Computed values

r2SCAN meta-GGA gives TaVMnOs (space group I4/mmm) a mass density of 14.23 g/cc, a mean distance to the closest neighbouring atom of 2.598 Å, a lattice constant a of 4.273 Å, a lattice constant c of 12.20 Å, an average distance d_avg from Ta to the 14 nearest atoms of 2.799 Å and an average distance d_avg from V to the 14 nearest atoms of 2.800 Å.
PET-OMat-S (machine-learned potential) gives a neutral Pd antisite on the Si site in tetragonal Pd2Si (space group P4/nmm, tetragonal) (24-atom cell, Si-rich) a defect formation energy of 3.2 eV.
BEEF-vdW predicts that a neutral interstitial H atom in orthorhombic NbW6Mo5 (space group Immm, orthorhombic) (24-atom cell, from the pure elements) (remark: doubtful: it includes the strain energy of another functional's geometry) has a defect formation energy of 0.8 eV.
DFT (PBEsol) predicts that orthorhombic YRu2BP (space group Cmcm, orthorhombic) has a shear sound speed (polycrystalline) of 3.187 km/s and an elastic-constant Debye temperature T_D of 434.4 K.
SCAN+rVV10 gives a (110) thin film of ordered AlP0.5As0.5 (about 8 Å thick, with Sb for the outermost As) an electron affinity χ of 4.3 eV.
DFT (PBEsol) gives the (001) facet of orthorhombic Sc3Se2S (space group Immm, orthorhombic) (17.1 Å film) a work function Φ of 3.3 eV.
HSE06 hybrid DFT predicts that the (100) surface of Sr4PbSe5 (space group I4/m) (9.8 Å film) has an electron affinity χ of 2.0 eV.
DFT (PBEsol) predicts that Ag substituting for Hg (site 2 of 4) in triclinic MgCd2Hg4Te7 (space group P1, triclinic) (1 in 8) has a ΔE_sub of 0.6 eV.
vdW-DF2 predicts that Se substituting for O (6-fold site) in tetragonal KNaGdTaO5 (space group P4/nmm, tetragonal) (1 in 20) has a net magnetic moment of the simulation cell (spin only) of 28 μ_B and a maximum local spin moment of 6.747 μ_B.
r2SCAN+SOC predicts that Se substituting for Sb in rhombohedral LaYSbBi (space group R3m, rhombohedral) (1 in 7) (remark: doubtful) has a ΔE_sub of -1.5 eV.
DFT (PBEsol) predicts that Ga substituting for Co in D019 WCo3 (space group P63/mmc) (16.7% Ga) has a lattice constant a of 5.126 Å, a lattice constant c of 4.118 Å, an average distance from the dopant site to its 12 nearest neighbors of 2.556 Å and a relative variation of the volume per atom of 4.566 %.
HSE06 hybrid DFT gives the (010) facet of brookite TiO2 (space group Pbca, orthorhombic) (13.8 Å film) a calculated minimum direct band gap of 3.839 eV. In the lab, bulk TiO2 (brookite, Pbca) shows a band gap of 3.14 eV.
r2SCAN meta-GGA gives Au substituting for Pt in tetragonal Y4PtIn3 (space group P4/mmm, tetragonal) (1 in 4) a lattice constant a of 3.565 Å, a lattice constant c of 15.94 Å, an average distance from the dopant site to its 8 nearest neighbors of 3.060 Å and a relative variation of the volume per atom of 0.630 %.
PET-MAD-S 1.6 (machine-learned potential) predicts that Sn substituting for In in monoclinic Pt3In (space group C2/m, monoclinic) (1 in 8) has a ΔE_sub of 0.1 eV.
r2SCAN+SOC gives the (10-10) facet of hexagonal YScPd (space group P-62m, hexagonal) (12.2 Å film) a work function Φ of 2.8 eV.
HISS predicts that the (001) facet of monoclinic SrCuMnTe3 (space group P21/m, monoclinic) (9.0 Å film) has a work function Φ of 5.6 eV.